Calculated properties

| compound | symmetry | system | functional | result |
|---|---|---|---|---|
| monoclinic HfSnZrTiS₈ | P2/m, monoclinic | - | PBE+D3(BJ) | density of states within about 0.4 eV of the Fermi energy 0.120 states/eV per atom; mixing enthalpy with respect to P2/m Hf₂ZrTiS₈ and P2/m Sn₂ZrTiS₈ -5.566 meV atom⁻¹ |
| tetragonal RuPd₄AlI₂ | I4/mmm, tetragonal | - | PBE+D3(BJ) | density of states within about 0.4 eV of the Fermi energy 0.761 states/eV per atom |
| monoclinic Nb₄V₂C₃ | C2/m, monoclinic | W substitutional on vanadium (W_V), 12.5% W substitution | DFT (PBE) | density of states within about 0.4 eV of the Fermi energy 0.564 states/eV per atom |
| monoclinic CuAl₇ | P2/m, monoclinic | neutral Al vacancy (VAl) (site 4 of 5), 32-atom supercell | r2SCAN meta-GGA | density of states within about 0.4 eV of the Fermi energy 0.361 states/eV per atom |